First-principles data

[r2SCAN+rVV10] Y8Ge3Te5 (space group R-3m): Y 4d PDOS at EF (states/eV/Y atom) = 0.42, Ge 4s PDOS at EF (states/eV/Ge atom) = 0.002, Ge 4p PDOS at EF (states/eV/Ge atom) = 0.081, Te 5s PDOS at EF (states/eV/Te atom) = 0.002, Te 5p PDOS at EF (states/eV/Te atom) = 0.056
[r2SCAN] In3Au2RhMg3 (space group P-62m, #189): Rh 4d PDOS at EF (states/eV/Rh atom) = 0.47, Au 5d PDOS at EF (states/eV/Au atom) = 0.040, In 5s PDOS at EF (states/eV/In atom) = 0.064, In 5p PDOS at EF (states/eV/In atom) = 0.36
[r2SCAN] Pd2CuZn6 (space group P6/mmm): Pd 4d PDOS at EF (states/eV/Pd atom) = 0.38, Cu 3d PDOS at EF (states/eV/Cu atom) = 0.081, Zn 3d PDOS at EF (states/eV/Zn atom) = 0.006
[r2SCAN+rVV10] Bi3SnY4 (space group Pm-3m, #221): Y 4d PDOS at EF (states/eV/Y atom) = 0.23, Sn 5s PDOS at EF (states/eV/Sn atom) = 0.007, Sn 5p PDOS at EF (states/eV/Sn atom) = 0.79, Bi 6s PDOS at EF (states/eV/Bi atom) = 0.002, Bi 6p PDOS at EF (states/eV/Bi atom) = 0.15
[r2SCAN+rVV10] Bi2La (space group Cmmm, #65): La 5d PDOS at EF (states/eV/La atom) = 0.35, La 4f PDOS at EF (states/eV/La atom) = 0.12, Bi 6s PDOS at EF (states/eV/Bi atom) = 0.027, Bi 6p PDOS at EF (states/eV/Bi atom) = 0.37
[r2SCAN] Au3AgSc2 (space group P4mm, #99): Sc 3d PDOS at EF (states/eV/Sc atom) = 0.48, Ag 4d PDOS at EF (states/eV/Ag atom) = 0.016, Au 5d PDOS at EF (states/eV/Au atom) = 0.029
[r2SCAN] PtMn2Zr3 (space group P4/mmm, #123): Zr 4d PDOS at EF (states/eV/Zr atom) = 0.93, Mn 3d PDOS at EF (states/eV/Mn atom) = 0.94, Pt 5d PDOS at EF (states/eV/Pt atom) = 0.28
[r2SCAN] Mo2GeC (space group P63/mmc, #194): Mo 4d PDOS at EF (states/eV/Mo atom) = 0.81, Ge 4s PDOS at EF (states/eV/Ge atom) = 0.031, Ge 4p PDOS at EF (states/eV/Ge atom) = 0.23, C 2p PDOS at EF (states/eV/C atom) = 0.11